Calculated properties

Calculations on LaP2Rh2 (P4/nmm, tetragonal) with r²SCAN, at 300 K with vibrations yield a r2SCAN volume at 300 K including vibrational effects of 17.15 Å^3/atom.

Calculations on Al2FeSc6 (Fm-3m, cubic) with r²SCAN, at 300 K with vibrations yield a r2SCAN volume at 300 K including vibrational effects of 21.68 Å^3/atom.

Calculations on GaPSi (Imm2, orthorhombic) with r²SCAN+rVV10, at 300 K with vibrations yield a r2SCAN volume at 300 K including vibrational effects of 20.19 Å^3/atom.

With r²SCAN+rVV10, at 300 K with vibrations, we obtain for La3MgO (Pm-3m) a r2SCAN volume at 300 K including vibrational effects of 26.82 Å^3/atom.